r2SCAN gives LaN4Sm3 (Pm-3m) a spin polarization near EF of 99.87 % and a largest atomic spin magnetic moment of 5.067 μ_B.
PBEsol gives CaCo2Ge2 (I4/mmm) (on the lattice of CaCo2Sn2) a spin polarization near EF of 23.37 % and a largest atomic spin magnetic moment of 0.178 μ_B.
MVS gives Co2In2Pd3 (C2/m) (+3% isotropic strain within the (100) plane) a spin polarization near EF of -58.29 % and a largest atomic spin magnetic moment of 2.003 μ_B.
r2SCAN gives S6Ti2W (P-31m) (remark: doubtful) a spin polarization near EF of 62.68 %.
MGGAC gives Rb2CuNiCl6 (P-3m1) (+2% biaxial strain in the (0001) plane, other dimensions held) a spin polarization near EF of -100 % and a largest atomic spin magnetic moment of 1.652 μ_B.
HSE06 gives Fe3Hf4Rh (P4/mmm) (remark: doubtful) a spin polarization near EF of 7.27 %.
PBEsol gives CoNi6Pd (P4/mmm) a spin polarization near EF of -74.96 %, a largest atomic spin magnetic moment of 1.786 μ_B, a MAE (positive for easy axis) of 0.019 meV per atom, a uniaxial magnetocrystalline anisotropy constant Ku (positive for easy axis) of 0.283 MJ/m³ and a mL (most magnetic element) of 0.087 μ_B.
r2SCAN+D3(BJ) predicts that S6Se4Sn3V2 (P3m1) (+1% [11-20] uniaxial strain) has a spin polarization near EF of 64.68 %, a largest atomic spin magnetic moment of 1.361 μ_B, an E(ε) − E(0) of -2.336 meV per atom and a σ (uniaxial, tension positive) of -0.005 GPa.
PBEsol predicts that CrN4Nb3 (R-3m) (cell parameters taken from Hf3CrN4) has a spin polarization near EF of 7.37 %.
PBEsol gives Mn5Co6Si (Immm) (+3% biaxial strain in the (001) plane) a spin polarization near EF of 68.25 %, a largest atomic spin magnetic moment of 2.754 μ_B and a mean in-plane stress σ∥ (positive = tensile) of 11.59 GPa.
r2SCAN gives HfO6PbTi2 (Fm-3m) (8 GPa) a spin polarization near EF of 52.02 %.
HSE06 gives AlCuPtRu (F-43m) (remark: doubtful) a spin polarization near EF of -47.74 % and a largest atomic spin magnetic moment of 1.602 μ_B.